DFT results

r2SCAN meta-GGA predicts that CoPd6PtSi4 (space group P-62m) (remark: the magnetic order is undecided) has a largest atomic magnetic moment of 1.63 μ_B, an abs(P(EF)) of 5 % and an energetic preference for ferromagnetism over the lowest-lying alternative ordering of -19 meV per magnetic atom. r²SCAN+U gives Mo5 Na3 O24 Os3 (space group R3, rhombohedral) (remark: the magnetic order is undecided) a largest atomic magnetic moment of 0.75 μ_B, a saturation magnetic polarisation Js of 0.03 T, an abs(P(EF)) of 9 % and an energetic preference for ferromagnetism over the lowest-lying alternative ordering of -39 meV per magnetic atom. r2SCAN meta-GGA predicts that BaFeTe3 (space group P42/m) has a largest atomic magnetic moment of 3.16 μ_B, a saturation magnetic polarisation Js of 0.00 T, an abs(P(EF)) of 0.00 % and an energetic preference for ferromagnetism over the lowest-lying alternative ordering of -194 meV per magnetic atom. r2SCAN meta-GGA predicts that O1 Sr1 Ti1 (space group P4/nmm, tetragonal) has a largest atomic magnetic moment of 0.75 μ_B, a saturation magnetic polarisation Js of 0.00 T, an abs(P(EF)) of 0.00 % and an energetic preference for ferromagnetism over the lowest-lying alternative ordering of -26 meV per magnetic atom.